With r2SCAN meta-GGA, we obtain for FeRh2Pt9 (space group P4/mmm) a formation enthalpy of -0.11 eV/atom.
Calculations on orthorhombic Ba5Ga4Se10 (barium gallium selenide) (space group Fmm2, No. 42) with HSE06 hybrid DFT yield a calculated VBM–CBM gap of 2.84 eV.
With r2SCAN meta-GGA, we obtain for orthorhombic Sc2SeS2 (space group Immm, No. 71) a Vzz(S) of 1.05 ×10²¹ V/m², a S quadrupolar asymmetry parameter ηQ of 0.00, a magnitude of the S quadrupole coupling constant of 1.76 MHz and a max. NQR freq. (S) of 0.880 MHz.
With r2SCAN meta-GGA, we obtain for Al3C (space group R-3m) a formation enthalpy of -0.01 eV/atom.
With r2SCAN meta-GGA, we obtain for triclinic Cu2NiSe4 (copper nickel selenide) (space group P-1, No. 2) a ρλ figure of merit along the worst transport axis of 32.0 ×10⁻¹⁶ Ω m² and a transport spin polarisation of 14 %.
Calculations on 2H delafossite cuprous chromite with r2SCAN+U yield a pressure coefficient of the band gap dE_g/dP of 8.7 meV/GPa, a calculated ∂Eg/∂(ln V) of -1.39 eV, a calculated V(∂Eg^dir/∂V) of -1.71 eV, a slope of ln(magnetic moment) vs. ln(volume) of 0.27 and a bulk modulus B of 159 GPa. In experiments on CuCrO2 (delafossite, rhombohedral, R-3m), the bulk modulus is 156 GPa (powder, high-pressure XRD).
Calculations on rhombohedral CdMn3I8 (cadmium manganese iodide) (space group R-3m, No. 166) with r2SCAN+U+rVV10 yield a Bader volume averaged over Cd sites of 18.2 Å³, a Bader volume averaged over Mn sites of 13.6 Å³ and a Bader volume averaged over I sites of 44.3 Å³.
Calculations on orthorhombic Na2MoO2F4·H2O (space group P2_12_12_1, No. 19) with r2SCAN+rVV10 shifted to the HSE06 gap yield a n∞ of 1.62, an electronic part of the relative permittivity (εel) of 2.63, a n(589 nm) of 1.65, an optical anisotropy Δn in the long-wavelength limit of 0.115, a birefringence at a wavelength of 589 nm of 0.126 and a constringence of 38.